{"formula": "Al located at the Σ7 (0001) twist grain boundary of hcp Ru", "case": "one solute atom per 1.33 nm²", "xc": "DFT-r2SCAN", "remark": "not checked against measurements", "free-surface segregation energy from a substitutional site in bulk Ru (negative if bound) (solute at its most stable site on either fracture surface) [eV]": -1.11}